At the r2SCAN meta-GGA level, an O atom (bonded to 1 In, 1 Ga and 1 Zn; 2.00 Å from the defect) at an O vacancy holding two H (charge +2; as one H on metal and a hydroxyl; the missing O was bonded to 1 In, 1 Ga and 1 Zn; nearest metals Ga at 1.6 Å, Zn at 2.0 Å, Zn at 3.0 Å, In at 3.0 Å and In at 3.6 Å) in amorphous InGaZnO4 of low density (5.24 g/cm³) (remark: not checked against measurements; a learned potential made the glass; without the cell's charged background, about 0.2 eV higher per unit of positive charge; with the core hole its sign may differ) shows an initial-state O 1s binding-energy shift (relative to its element's mean in the defect-free film) of 0.31 eV and an initial-state O 1s binding-energy shift (relative to the same atom without the defect) of 0.48 eV.
According to r2SCAN meta-GGA, an O atom (bonded to 2 Ga and 1 Zn; 3.94 Å from the defect) at an O vacancy holding two H (charge 0; as two H on metals; the missing O was bonded to 1 In, 1 Ga and 1 Zn; nearest metals Ga at 2.2 Å, Zn at 2.2 Å, In at 2.3 Å, Zn at 3.3 Å and Zn at 3.5 Å) in amorphous In-Ga-Zn-O (In:Ga:Zn = 1:3:6) (remark: not checked against measurements; a learned potential made the glass; with the core hole its sign may differ) has an initial-state O 1s binding-energy shift (relative to its element's mean in the defect-free film) of 0.26 eV and an initial-state O 1s binding-energy shift (relative to the same atom without the defect) of -0.07 eV.